DFT results

Formula; Space group; Functional; Result
Pb2SeI2; R-3m; r²SCAN + SOC; "valence-band spin splitting 0.00 meV; linear spin-splitting coefficient for holes 0.00 eV Å; conduction-electron spin splitting 0.00 meV; conduction-band spin-splitting coefficient α 0.00 eV Å"
Rb2ZrBr4F2; C2/m; r²SCAN + SOC; "valence-band spin splitting 0.00 meV; linear spin-splitting coefficient for holes 0.00 eV Å; conduction-electron spin splitting 0.00 meV; conduction-band spin-splitting coefficient α 0.00 eV Å"
InSeO3F; P2_1/m; r²SCAN + SOC; "valence-band spin splitting 0.00 meV; linear spin-splitting coefficient for holes 0.00 eV Å; conduction-electron spin splitting 0.00 meV; conduction-band spin-splitting coefficient α 0.00 eV Å"
Sn3Sr2O8; C2/m; r²SCAN + SOC; "valence-band spin splitting 0.00 meV; linear spin-splitting coefficient for holes 0.00 eV Å; conduction-electron spin splitting 0.00 meV; conduction-band spin-splitting coefficient α 0.00 eV Å"
γ-GaSe; R3m; r²SCAN + SOC; "valence-band spin splitting 0.00 meV; conduction-electron spin splitting 0.00 meV"
barium titanate; P6_3/mmc; r²SCAN + SOC; "valence-band spin splitting 0.00 meV; linear spin-splitting coefficient for holes 0.00 eV Å; conduction-electron spin splitting 0.00 meV; conduction-band spin-splitting coefficient α 0.00 eV Å"
quartz-type BAsO4; P3121; r²SCAN + SOC; "valence-band spin splitting 0.00 meV; conduction-electron spin splitting 0.00 meV"
C23H40N2O5; P1; r²SCAN + SOC; "valence-band spin splitting 0.00 meV; conduction-electron spin splitting 0.00 meV"
Tl4GeS4; Cc; r²SCAN + SOC; "valence-band spin splitting 26 meV; linear spin-splitting coefficient for holes 0.11 eV Å; conduction-electron spin splitting 67 meV"
Cs2ThS3; C2/m; r²SCAN + SOC; "valence-band spin splitting 0.00 meV; linear spin-splitting coefficient for holes 0.00 eV Å; conduction-electron spin splitting 0.00 meV; conduction-band spin-splitting coefficient α 0.00 eV Å"
C7H5Cl2O2Re; P21/m; r²SCAN + SOC; "valence-band spin splitting 0.00 meV; linear spin-splitting coefficient for holes 0.00 eV Å; conduction-electron spin splitting 0.00 meV; conduction-band spin-splitting coefficient α 0.00 eV Å"
Nb3SCl7; P3m1; r²SCAN + SOC; "valence-band spin splitting 0.00 meV; conduction-electron spin splitting 0.00 meV"